First-principles data

crystal; space group; method; remark; energy relative to the composition-weighted average of HfS2Br2 and HfS2Cl2 in their P-1 forms [meV per atom]
Br3ClHf2S4; P1, No. 1; DFT (r2SCAN); doubtful: it includes the strain energy of another functional's geometry; 2.092
BrCl3Hf2S4; P1, No. 1; DFT (r2SCAN); doubtful: it includes the strain energy of another functional's geometry; 1.876